[DD-PBE0 on HSE06 geometries] 3C-SiC [F-43m], N on C's site next to a vacancy of C, 3C polytype, charge 0, spin 1/2, about Cs symmetry, nucleus: Si with 4 C at 1.88 to 1.89 Å, 3.06 Å from the atom with the most spin, mean of 2 alike: net spin on the atom (in its Voronoi cell) = 0.014 electrons
[optB88-vdW//r2SCAN+rVV10] clean W(110), reaction [CH2O]* + Mo(cht)(CO)3 → [CH2O]Mo(cht)(CO)2* + CO (Mo(cht)(CO)3 = tricarbonyl(cycloheptatriene)molybdenum) at a full inhibitor layer of trimethoxy(propyl)silane (bound by Si(nPr)(OMe)3 → SiC5H13O2* + CH2O* + ½ H2; 2.0 per nm²), surface cell area 1.48 nm² (remark: not checked against measurements): reaction energy (from the separated reactants to the adsorbed products) = 0.90 eV
[RPBE//r2SCAN+rVV10] α-AlF3(01-12) at its fivefold site, reaction Al(C2H5)2* + F* → Al vacancy + AlF(C2H5)2(g) at a top Al atom (originally bonded to 5 F), 1.92 nm² cell (remark: not checked against measurements): desorption energy of the etch product = 0.99 eV
[transition-state theory on rev-vdW-DF2//r2SCAN+rVV10] amorphous HfO2 with 6.7 OH per nm², reaction O-H* + HfCp(NMe2)3 → O-Hf(C5H5)(NMe2)2* + HNMe2 (HfCp(NMe2)3 = (cyclopentadienyl)tris(dimethylamido)hafnium) at a full inhibitor layer of methanethiol (bound by MeSH + OH* → CH3S* + H2O; 3.3 per nm²), less one molecule per cell,, 1.19 nm² cell, gas at 10 Pa (remark: not checked against measurements; a spectator ligand has slipped on or left its metal; one patch of a glass that a learned potential made; with estimated vibrations): log10 of the reverse rate constant in s⁻¹ (250 °C) = 11.6
[DFT-r2SCAN] melt-quenched amorphous InGaZnO4 (quench rate 270 K/ps), O atom (bonded to 1 In, 2 Ga and 1 Zn; 3.55 Å from the defect) at interstitial H (charge -1; as H on metal; nearest metals In at 1.8 Å, In at 2.8 Å, Zn at 3.1 Å, Ga at 3.1 Å and Zn at 3.3 Å) (remark: such values missed their lab check; a learned potential made the glass; usually not the lowest form at this charge): quadrupole coupling C_Q of ¹⁷O = -3.21 MHz, field-gradient asymmetry η = 0.61
[PBEsol ΔSCF on r2SCAN+rVV10 geometries] bare Cu(111), O atom (in CO; bonded to C) of reacted Fe(CO)5 (split into C4FeO4 (on Cu) and CO (on Cu)), coverage 1.14 per nm² (remark: its lab check passed, but had no case like this; other products may be lower): core-level O 1s binding energy (from the Fermi level, calibrated to one measured line) = 531.46 eV
[r2SCAN+rVV10] otherwise clean Si(001)-2×1, with its top layer of Ge, reaction AsH* → As* + H* (decomposition of an adsorbed fragment; the group's H moves to a surface Ge atom that is two bonds from its site) bridging the two atoms of one dimer (Ge and Ge), cell area 2.36 nm²: length of the new H-Ge bond in the product = 1.54 Å
[DFT-r2SCAN] amorphous In-Ga-Zn oxide (In:Ga:Zn = 4:2:3), 13 O atoms (those within 4 Å of the defect) at interstitial H (charge -1; as H on metal; nearest metals Zn at 1.8 Å, In at 1.9 Å, Zn at 3.0 Å, Zn at 3.1 Å and In at 3.2 Å) (remark: not checked against measurements; a learned potential made the glass; usually not the lowest form at this charge; without the cell's charged background, about 0.2 eV higher per unit of positive charge): mean initial-state O 1s binding-energy shift (relative to the same atoms without the defect) = -0.17 eV
[r2SCAN + a wind-force scattering model] Ru [No. 194], Ti solute–vacancy exchange jump into a neighboring Ru site, jump distance 2.7 Å, fractional displacement (1, 1, 0) (remark: this method missed its lab check; its sign is often wrong in transition metals): electron-wind coefficient K, the wind's effective charge times the resistivity (negative if pushed along the electron flow) (current along the jump) = 77 μΩ cm
[DFT-PBEsol] Te-substituted α-PbO2-type TiO2 (1 Te_Ti per 8 f.u.), at zero stress (remark: the same calculation in r2SCAN+rVV10 missed its lab check; these methods wrongly put other TiO2 phases below rutile; the α-PbO2-type cell's phonons weren't tested): energy relative to the rutile phase = -21.4 meV per formula unit
[optB88-vdW//r2SCAN+rVV10] bare C54-TiSi2(001), HfCl4 adsorbed on a full inhibitor layer of acetic acid (bound by AcOH → C2H3O2* + H*; 3.2 per nm²), 1.57 nm² cell (remark: not checked against measurements; the slab has a lower form): molecular adsorption energy (negative if bound) = -1.66 eV
[DFT-PBEsol] stack of monoclinic HfO2(010) between Mo(110) electrodes, at interface 1 (remark: one small model of the interface; the same calculation in HSE06 failed its lab check on electron barriers): hole barrier from the Fermi level to the oxide's VBM = 3.10 eV